DFT results

| Compound | Symmetry | Functional | Result |
|---|---|---|---|
| WPt3S8 | P-3m1 | HSE06 | density of states N(E) averaged over approximately EF ± 0.4 eV 0.094 states/eV per atom |
| CrMoNb | Imma, orthorhombic | r2SCAN+rVV10 | density of states N(E) averaged over approximately EF ± 0.4 eV 1.044 states/eV per atom; enthalpy of mixing ΔH_mix from the Fd-3m end members NbCr2 and NbMo2 29.36 meV per atom |
| AlMg | Pmmm, orthorhombic | r2SCAN-L | density of states N(E) averaged over approximately EF ± 0.4 eV 0.403 states/eV per atom |
| Mo2N3Zr | P-6m2, hexagonal | BLYP | density of states N(E) averaged over approximately EF ± 0.4 eV 0.574 states/eV per atom |